Calculated properties

We ran GGA-PBE on a nanosheet of Se4SnZr (ΔL/L0 = +2.4% along the in-plane direction orthogonal to a shortest lattice vector, other dimensions clamped) and found that its average nearest-neighbor distance ⟨dNN⟩ is 2.718 Å, its thickness t measured between outermost atomic centres is 3.164 Å, its shortest Sn–X distance (X in the first shell) is 2.730 Å and its longest center-to-vertex distance in the Sn coordination polyhedron is 2.847 Å.